DFT results

We ran GFN1-xTB (tight binding) on c-boron arsenide (uniaxial strain ε = +2.4% along [111]) and found that its strain energy per atom is 7.820 meV per atom and its axial stress under uniaxial loading (tensile positive) is 7.855 GPa. We ran DFT-PBEsol on rock-salt NaCl (space group Fm-3m) (-0.8% uniaxial strain along [110]) and found that its strain energy per atom is 0.227 meV per atom and its axial stress under uniaxial loading (tensile positive) is -0.276 GPa. We ran MACE-MPA-0 (machine-learned potential) on MgCN2 (space group R-3m) (+1.2% biaxial strain in the (0001) plane) and found that its strain energy per atom is 2.238 meV per atom and its avg. in-plane stress (+ = tension) is 2.538 GPa. When ScInN2 (space group P-4m2) (+0.5% biaxial strain in the (001) plane) is calculated with PET-MAD-S 1.6 (machine-learned potential), the strain energy per atom is 0.302 meV per atom and the avg. in-plane stress (+ = tension) is 0.636 GPa.